{"compound": "reaction Ni(tmeda)Cl2* + Si* → Ni(tmeda)Cl* + SiCl* on Ni/Si-terminated NiSi(111)", "system": "tmeda: tetramethylethylenediamine", "method": "harmonic transition-state theory on r2SCAN+rVV10//rev-vdW-DF2", "remark": "the same calculation in rev-vdW-DF2 missed its lab check on barriers; the surface itself rearranges; a much lower path may exist; only an estimate, as no saddle converged; further bonds break past the saddle", "log10 of the forward rate constant in s⁻¹ at 200 °C, per site at unit coverages": -6.3, "log10 of the forward rate constant in s⁻¹ at 300 °C, per site at unit coverages": -2.9, "log10 of the forward rate constant in s⁻¹ at 400 °C, per site at unit coverages": -0.6, "log10 of the reverse rate coefficient in s⁻¹ per surface site at 300 °C, for unit coverages of the reacting species": -15.4}